Computed values

ditantalum silicide in No. 140 by rev-vdW-DF2 → nearest-neighbour Si-Si distance 2.538 angstrom, minimum Si-Ta distance 2.633 angstrom, nearest-neighbour Ta-Ta distance 2.843 angstrom